DFT results

## Ru_5 cluster on α-cristobalite SiO2(101) (2.4 OSiMe3/nm², 2.4 OH/nm²), lowest-lying isomer found, unreacted with the support
rev-vdW-DF2 results
remark: the same calculation in r2SCAN+rVV10 missed its lab check; may include a change of the surface itself; an atom lies within the surface; rests on an intact structure that is metastable against reacting with the surface
average adatom–adatom binding energy per atom of the cluster, isolated-adatom reference (positive = attractive): 2.87 eV
reaction energy for cluster(N) → cluster(N−1) + isolated adatom, all adsorbed: 4.09 eV
energy per metal atom referenced to the bulk phase of the metal: 3.22 eV
binding energy per atom relative to free atoms (positive = bound): 3.94 eV
splitting energy into 3-atom + 2-atom adsorbed clusters: 5.48 eV

## a 6-atom Pd cluster on TiN(111), with a full layer of O in the places of the next N, lowest form found, unreacted with the surface
RPBE results
remark: the same calculation in r2SCAN+rVV10 missed its lab check; the program warned about an electronic state; an idealized termination
average adatom–adatom binding energy per atom of the cluster, isolated-adatom reference (positive = attractive): 0.90 eV
reaction energy for cluster(N) → cluster(N−1) + isolated adatom, all adsorbed: 1.41 eV
binding energy per atom relative to free atoms (positive = bound): 1.75 eV
splitting energy into 4-atom + 2-atom adsorbed clusters: 2.04 eV
splitting energy into 3-atom + 3-atom adsorbed clusters: 2.94 eV